Simulation summary

## Ba2LaAg3O6 (P4/mmm), +1.5% biaxial strain in the (110) plane
PBEsol results
E(ε) − E(0): 2.799 meV/atom
⟨σ∥⟩ (tension positive): 1.880 GPa

## Ge5Si (Imm2), +1.5% biaxial strain in the (001) plane, other dimensions held
PET-OMAD-S (machine-learned potential) results
E(ε) − E(0): 4.747 meV/atom
⟨σ∥⟩ (tension positive): 2.204 GPa

## α-CsSnI3 (Pm-3m), +1.6% uniaxial strain along [001]
PW91 results
E(ε) − E(0): 1.308 meV/atom
uniaxial stress σ (positive in tension): 0.518 GPa

## K4Ag2AsBi (#38), +1.5% (001) biaxial strain
PET-MAD-S 1.6+D3(BJ) (machine-learned potential) results
E(ε) − E(0): 1.509 meV/atom
⟨σ∥⟩ (tension positive): 0.456 GPa

## α-SnS, ε_biax = +3% in the (100) plane, all other strains zero
rev-vdW-DF2 results
E(ε) − E(0): 11.37 meV/atom
⟨σ∥⟩ (tension positive): 2.341 GPa

## tetragonal Ruddlesden-Popper Sr3Hf2O7 (#139), -1.6% (001) biaxial strain
MACE-MPA-0+D3(BJ) (machine-learned potential) results
E(ε) − E(0): 7.748 meV/atom
⟨σ∥⟩ (tension positive): -5.475 GPa

## K2TaNbO6 (R3m), -1.5% biaxial strain in the (11-20) plane
SevenNet-l3i5 (machine-learned potential) results
E(ε) − E(0): 4.469 meV/atom
⟨σ∥⟩ (tension positive): -3.870 GPa

## TaV3O8 (Amm2), -0.5% uniaxial strain along [010]
MACE-MPA-0 (machine-learned potential) results
E(ε) − E(0): 0.121 meV/atom
uniaxial stress σ (positive in tension): -0.583 GPa

## Ru2PtAg (P3m1), -3% biaxial strain in the (0001) plane
PET-MAD-S 1.6 (machine-learned potential) results
E(ε) − E(0): 45.79 meV/atom
⟨σ∥⟩ (tension positive): -17.77 GPa

## Ba3Ti2ZrO9 (#65), -2.4% (001) biaxial strain
r2SCAN results
E(ε) − E(0): 19.16 meV/atom
⟨σ∥⟩ (tension positive): -9.679 GPa

## ordered Sn0.5Ge0.5O2 (#65), -0.5% (001) biaxial strain
PET-MAD-S 1.6 (machine-learned potential) results
E(ε) − E(0): 0.616 meV/atom
⟨σ∥⟩ (tension positive): -1.861 GPa

## Hf5CN4 (R-3m), -1.5% uniaxial strain along [1-100]
PET-MAD-S 1.6 (machine-learned potential) results
E(ε) − E(0): 2.777 meV/atom
uniaxial stress σ (positive in tension): -4.882 GPa

## GeSi5 (#156), +0.75% (0001) biaxial strain
PET-OMat-S (machine-learned potential) results
E(ε) − E(0): 1.450 meV/atom
⟨σ∥⟩ (tension positive): 1.471 GPa

## WMn3Co4P4 (#6), +1.5% (100) biaxial strain
SevenNet-0 (machine-learned potential) results
E(ε) − E(0): 2.931 meV/atom
⟨σ∥⟩ (tension positive): 2.696 GPa

## CdZnSeTe (Pmm2), -1.6% biaxial strain in the (100) plane
Stillinger-Weber (force field) results
E(ε) − E(0): 4.081 meV/atom
⟨σ∥⟩ (tension positive): -1.481 GPa

## SrSn2As2 (#166), +0.8% (0001) biaxial strain
MACE-MPA-0 (machine-learned potential) results
E(ε) − E(0): 0.745 meV/atom
⟨σ∥⟩ (tension positive): 0.527 GPa